Computed values

compound, case, functional, remark, "vertical (Franck–Condon) transition level from charge state -1 to -2, above EV of Si [eV]", "E_rel (q: -1 → -2, after the vertical transition) [eV]", mass-weighted displacement ΔQ between charge states -1 and -2 [amu^½ Å]
interstitial O near the interface of HfO₂/SiO₂ on Si(110), "1.1 Å into the amorphous SiO₂ film, measured from interface 1 (top (110) surface of Si in contact with SiO₂), bonds to Si: 2 at charge 0, 2 at charge -2", DFT-HSE06, one site in one model; a metastable level; its rebonding leaves an atom further out short of a bond; this method missed its lab check, 0.88, 0.38, 3.0